Calculated properties

Calculations on Hf2Ga7 (P4/mmm) with DFT-PBE yield a magnetic moment of 0.00 Bohr magnetons per atom. With r²SCAN+U+rVV10, we obtain for tetragonal TlFeCl4 (#88) an average volume per atom of 28.5 A^3/atom. With r²SCAN+rVV10, we obtain for Na2BeSnS4 (I-42m) a D_calc of 3.19 g/cm³, a decomposition energy (negative if stable) of 106 meV atom⁻¹ and an atomisation energy per atom of 3.73 eV/atom. Calculations on KAuO2 (Immm) with DFT-HSE06 yield a theoretical lowest direct bandgap of 3.74 eV.